Simulation summary

Compound	Space group	Case	Theory	E(+/0) - E$_{VBM}$ [eV]	E$_{CBM}$ - E(+/0) [eV]	E(0/2-) - E$_{VBM}$ [eV]	E$_{CBM}$ - E(0/2-) [eV]
ZnSc$_2$O$_4$	No. 227	O$_\text{i}$ defect	HSE06	1.13	3.75	3.27	1.61